First-principles data

formula & system & functional & remark & mean energy of the minority-spin Nb d level in the conduction band (above the valence band edge) [eV] & bottom of the minority-spin Nb d level in the conduction band (above the valence band edge) [eV] & top of the minority-spin Nb d level in the conduction band (above the valence band edge) [eV] & electron filling of the minority-spin niobium d level within the conduction band [%] & share on Nb of the minority-spin Nb d level in the conduction band [%] \\
\hline
Nb-doped β-Ga$_2$O$_3$ (C2/m, 8.33% of Ga sites substituted, 3.2×10²¹ cm⁻³) & uncharged dopants in a regular array, each next to 6 oxygen atoms, r2SCAN lattice as before doping, mirror-only site symmetry, SOC ignored & r²SCAN & not checked against measurements; dopant states pin the Fermi level, so the carrier count is an estimate & 5.79 & 5.34 & 6.29 & 0.0 & 66 \\